Formula; Symmetry; System; Theory; Result
Ni3Ga2Sn2; Cm, monoclinic; -; DFT (LDA); density of states within about 0.2 eV of the Fermi level 0.451 states/eV per atom
InAl; R-3m, rhombohedral; -; WC; "density of states within about 0.2 eV of the Fermi level 0.431 states/eV per atom; mean Fermi velocity 13.71 10⁵ m/s"
hcp Ag; P63/mmc; -; SCC-DFTB (tight binding); "density of states within about 0.2 eV of the Fermi level 0.354 states/eV per atom; mean Fermi velocity 11.11 10⁵ m/s"
Au2CoIn; P3m1, trigonal; cell parameters taken from Au2AgIn; DFT-PBE; "density of states within about 0.2 eV of the Fermi level 0.928 states/eV per atom; mean Fermi velocity 2.723 10⁵ m/s; spin polarisation near the Fermi level -70.44 %; largest spin moment on one atom 1.770 μB"